Calculations on C16H10ZnN4O2 [No. 2] (+2.4% uniaxial strain along [100]) with HSE06+D3 yield a computed band-gap energy of 3.46 eV.
With PET-OMat-S (machine-learned potential), we obtain for Fe5 Ge1 Pd6 [No. 71] a wavenumber of the lowest-lying optical phonon at the Brillouin zone centre (negative if imaginary) of 73.85 cm⁻¹.